PW91 gives HfWAl (#187) a total DOS at the Fermi energy of 0.414 states/eV per atom and an average band velocity magnitude at EF of 6.053 10⁵ m/s.

PBE predicts that SnHfO4 (Cmmm) (remark: without LO-TO splitting) has a maximum zone-center phonon frequency (no LO-TO splitting) of 738 cm⁻¹.